DFT results

We ran DFT (r2SCAN) on tetragonal KIO2F2 (P-421m) and found that its ΔHf is -1.5 eV per atom. Experiment gives KIO2F2 (Pca21) a formation enthalpy of -876.6 kJ/mol (single crystal, 298 K).

When Cs2ZnGeCl6 (R3m) is calculated with G0W0 from r²SCAN, the minimum direct G0W0 band gap (r2SCAN starting point) is 6.67 eV and the energy of the minimum direct gap above Eg in r²SCAN-based G₀W₀ is 0.00 eV.

When tetragonal lithium antimonide LiSb (P4/mmm) is calculated with DFT (r2SCAN), the r2SCAN resistivity of a square wire of width 8 nm at 300 K is 16.6 μΩ cm.

We ran DFT (PBEsol) on trigonal strontium lanthanum titanium oxide SrLa4Ti4O15 (P321) (remark: without LO-TO splitting) and found that its highest-frequency Γ mode without LO–TO splitting is 785 1/cm.